electron-attachment-induced fragmentation of vapor-phase TiCl3(NC4H8) into TiCl2(NC4H8)⁻ and neutral Cl, ligand: pyrrolidino by r²SCAN-D4//ωB97X-D3(BJ) (remark: not checked against measurements) -> Eth (thermochemical, 0 K) 3.37 eV
the gas-phase ion-pair formation e⁻ + TaFCl2 → TaFCl⁺ + Cl⁻ + e⁻ by B2GP-PLYP-D3(BJ)//ωB97X-D3(BJ) (remark: not checked against measurements; a ground state's spin is unsure) -> Eth (thermochemical, 0 K) 9.27 eV
the gas-phase dissociative ionization e⁻ + GeMe3(NHtBu) → GeMe3 + NHtBu⁺ (rearranged) + 2 e⁻ by B2GP-PLYP-D3(BJ)//ωB97X-D3(BJ) (remark: not checked against measurements) -> Eth (thermochemical, 0 K) 8.48 eV
the gas-phase dissociative ionization e⁻ + PbOF → PbF⁺ + O + 2 e⁻ by B2GP-PLYP-D3(BJ)//ωB97X-D3(BJ) (remark: not checked against measurements) -> Eth (thermochemical, 0 K) 10.14 eV
gas-phase ion-pair dissociation e⁻ + OsOF4 → OsF4⁻ + O⁺ + e⁻ by ωB97M-V//ωB97X-D3(BJ) (remark: not checked against measurements; far from the other functionals) -> Eth (thermochemical, 0 K) 14.26 eV
dissociative (e,2e) reaction of gas-phase SiF3(OCH2CF3) leading to neutral SiF3 and structurally rearranged OCH2CF3⁺ by PBE0-D3(BJ)//ωB97X-D3(BJ) (remark: not checked against measurements) -> Eth (thermochemical, 0 K) 13.03 eV
the gas-phase ion-pair formation e⁻ + ZnMe(SH) → Zn(SH)⁻ + CH3⁺ + e⁻ by PBE0-D3(BJ)//ωB97X-D3(BJ) (remark: not checked against measurements) -> Eth (thermochemical, 0 K) 11.35 eV
ion-pair production in the gas phase (e + CHF2Cl → CHFCl⁺ + F⁻ + e) by ωB97M-V//ωB97X-D3(BJ) (remark: not checked against measurements) -> Eth (thermochemical, 0 K) 10.07 eV
gas-phase dissociative ionization e⁻ + RuCpH(CO) → RuCpH⁺ + CO + 2 e⁻ by ωB97M-V//ωB97X-D3(BJ) (remark: not checked against measurements) -> Eth (thermochemical, 0 K) 9.07 eV
gas-phase ion-pair formation e⁻ + Ta(NEt)I3 → Ta(NEt)I2⁺ + I⁻ + e⁻ by ωB97M-V//ωB97X-D3(BJ) (remark: not checked against measurements) -> Eth (thermochemical, 0 K) 7.94 eV
dissociative electron attachment to gas-phase HfF(OH)3 producing HfF(OH)2⁻ and OH by B2GP-PLYP-D3(BJ)//ωB97X-D3(BJ) (remark: not checked against measurements) -> Eth (thermochemical, 0 K) 5.02 eV
ion-pair production in the gas phase (e + GaH2(OH) → GaH(OH)⁺ + H⁻ + e) by CCSD(T)//ωB97X-D3(BJ) (remark: not checked against measurements) -> Eth (thermochemical, 0 K) 9.93 eV